First-principles data

Formula & Space group & Case & Theory & Result \\
\hline
Ti2V2Si3Pd & Pm & uniaxial strain ∥ [001]: +2% & DFT (PBE) & calculated band gap 0.0 eV \\
gamma-MoC & P-6m2 & - & PET-OMat-S (machine-learned potential) & lowest optical phonon at the zone centre (negative if imaginary) 545.4 cm⁻¹ \\